Simulation summary

At the HSE06 level, the neutral Ti self-interstitial in KNaTiF6 (space group #149) (periodic cell with 27 atoms) shows a calculated maximum gap around the Fermi energy of 3.435 eV, a calculated HOMO-LUMO energy gap ΔEHL of 2.145 eV, a total spin moment per cell of 2 μB and a largest atomic spin magnetic moment of 0.779 μB.
At the PBEsol level, the (11-20) surface of Ta2Nb2C3 (space group R-3m) (7.8 Å film) shows a γ_surf of 3.63 J/m^2.
According to r2SCAN, the (11-20) surface plane of CdS (space group #160) (slab thickness = 4.1 Å) has an ionization energy of 6.29 eV. As measured, CdS (P63mc) has an ionisation energy of 7.21 eV.
According to HISS+SOC, Ta2Nb (space group #139) has a calculated band-gap energy of 0.00 eV.
According to PET-OMAD-S (machine-learned potential), a Sc-for-Hf substitution in HfRhPtAl (space group #119) (site fraction 1/8) has a substitution energy of -0.41 eV.
At the r2SCAN level, a neutral missing Nb atom in KSrNb2O6F (space group #71) (44-atom supercell, referenced to the pure elements) shows an energy of formation of 13.67 eV.
According to optB88-vdW, neutral Sc on the Pd site in ScTiPd2 (space group #123) (periodic cell with 32 atoms) has an average DOS within approximately ±0.4 eV of the Fermi level of 1.195 states/eV per atom.
At the PET-OMat-S+D3(BJ) (machine-learned potential) level, the (100) surface plane of IrSiTe (space group #14) (slab thickness = 17.3 Å) shows a γ_surf of 1.29 J/m^2.